compound  symmetry  method  result
K2AgSbS4  Pnn2, #34  r2SCAN+rVV10 shifted to the HSE06 gap  refractive index at 589 nm for light polarized along a 2.42; b-axis refractive index at 589 nm 2.41; index of refraction for c-polarized light (589 nm) 2.32
TlGa2PaCl8  P2/m, #10  r2SCAN+rVV10 shifted to the HSE06 gap  n(589 nm) at 27° from c 1.95; b-axis refractive index at 589 nm 2.11; refractive index for 589 nm light polarised at an angle of 46° to the a-axis 2.11
BaTe3O8  C2/c, #15  r2SCAN shifted to the HSE06 gap  refractive index for 589 nm light polarised at an angle of 28° to the a-axis 1.98; b-axis refractive index at 589 nm 2.00; n(589 nm) at 53° from c 2.12
NaLiMgO2  P3m1, #156  r2SCAN shifted to the HSE06 gap  n⊥c (λ = 589 nm) 1.62; index of refraction for c-polarized light (589 nm) 1.67